* Ba₂MgP₂ [Cmc2₁]: r2SCAN+rVV10 vibrational free energy at 50 K 30 meV per atom, vibrational free energy at 100 K 25 meV per atom, vibrational free energy at 200 K 4 meV per atom, vibrational free energy at 298 K -27 meV per atom, vibrational free energy at 600 K -167 meV per atom, vibrational free energy at 1000 K -412 meV per atom
* AgAlSiO₄ [I-4], at T = 600 K: r2SCAN a-axis κ_ph within one 100 nm crystallite 2.0 W m-1 K-1, b-axis lattice thermal conductivity of a single 100 nm grain 2.0 W m-1 K-1, κ_L along c in a single 100 nm grain 1.9 W m-1 K-1